At the PBEsol+D3(BJ) level, CaBe2Ge2 (100) (space group P4/nmm) (10.1 Å thick layer) (remark: doubtful: it includes the strain energy of another functional's geometry) shows a γ_surf of 1.48 J/m2.
According to PET-OMat-S (machine-learned potential), the (110) surface of CoCuAl (space group F-43m) (5.8 Å film) has a γ_surf of 1.33 J/m2.
According to PBEsol, wurtzite zinc monoselenide (10-10) (space group P63mc) (3.5 Å thick layer) has a γ_surf of 0.31 J/m2. Measurements on ZnSe (F-43m) find a surface energy of 0.6 J/m² ((110) face, fracture energy, fracture experiments).
According to PBEsol, MoSi2-type FeAl2 (110) (6.3 Å thick layer) (remark: doubtful) has a γ_surf of 2.11 J/m2.
According to PBEsol, delta′-niobium(III) nitride (10-10) (space group P63/mmc) (10.3 Å thick layer) (remark: doubtful: it includes the strain energy of another functional's geometry) has a γ_surf of 2.60 J/m2.
At the PBE level, IrNiGe2 (100) (space group Pmn21) (3.6 Å thick layer) shows a γ_surf of 1.13 J/m2.
At the LDA level, Sc3In2N5 (110) (space group I4/mmm) (9.1 Å thick layer) (remark: doubtful: it includes the strain energy of another functional's geometry) shows a γ_surf of 1.25 J/m2.
At the PET-OMAD-S (machine-learned potential) level, the (010) surface of TaW3Ag (space group Cm) (9.1 Å film) shows a γ_surf of 2.57 J/m2.
At the PBE level, Sc3InN4 (010) (space group C2/m) (6.4 Å thick layer) (remark: doubtful: it includes the strain energy of another functional's geometry) shows a γ_surf of 2.16 J/m2.
According to LDA, IrCoSi2 (100) (space group P21) (9.2 Å thick layer) (remark: doubtful: it includes the strain energy of another functional's geometry) has a γ_surf of 2.84 J/m2.
At the LDA level, BaAlSi (11-20) (space group P-6m2) (4.3 Å thick layer) (remark: doubtful: it includes the strain energy of another functional's geometry) shows a γ_surf of 0.95 J/m2.
According to LDA, HfZr2N3 (10-10) (space group P-3m1) (8.3 Å thick layer) has a γ_surf of 3.10 J/m2.
At the SevenNet-0 (machine-learned potential) level, Heusler Ni2MgSn (110) (10.8 Å thick layer) shows a γ_surf of 0.83 J/m2.
At the PBEsol level, γ-TiCu (100) (7.8 Å thick layer) (remark: doubtful: it includes the strain energy of another functional's geometry) shows a γ_surf of 2.28 J/m2.
According to r²SCAN, Ga6AsP2Sb3 (10-10) (space group P31m) (12.5 Å thick layer) (remark: doubtful: it includes the strain energy of another functional's geometry) has a γ_surf of 0.44 J/m2.
According to SevenNet-0 (machine-learned potential), the (100) surface of WMo (space group Cmmm) (11.0 Å film) has a γ_surf of 4.25 J/m2.
According to PET-MAD-S 1.6 (machine-learned potential), LiAg (10-10) (space group P63/mmc) (7.6 Å thick layer) has a γ_surf of 0.75 J/m2.
According to MACE-MPA-0 (machine-learned potential), Ge2STe (010) (space group Cm) (4.0 Å thick layer) has a γ_surf of 0.14 J/m2.
At the PW91 level, K4IrO4 (100) (space group I4/m) (15.6 Å thick layer) (remark: doubtful: it includes the strain energy of another functional's geometry) shows a γ_surf of 0.55 J/m2.
According to PBE, tetragonal strontium titanium trioxide (100) (space group I4/mcm) (11.1 Å thick layer) has a γ_surf of 0.89 J/m2.
At the SevenNet-l3i5 (machine-learned potential) level, MgGaN (100) (space group P4/nmm) (6.3 Å thick layer) shows a γ_surf of 0.74 J/m2.
At the PBEsol level, WZ gallium monoarsenide (11-20) (12.0 Å thick layer) shows a γ_surf of 0.61 J/m2. Measurements on GaAs (zinc-blende, F-43m) find a surface energy of 0.86 J/m² ((110) face).
According to PBEsol, the (110) surface of antifluorite Mg2Sn (space group Fm-3m) (9.5 Å film) has a γ_surf of 0.66 J/m2.
At the r²SCAN level, Ga3AsSb2 (110) (space group Cmc21) (8.3 Å thick layer) (remark: doubtful: it includes the strain energy of another functional's geometry) shows a γ_surf of 0.50 J/m2.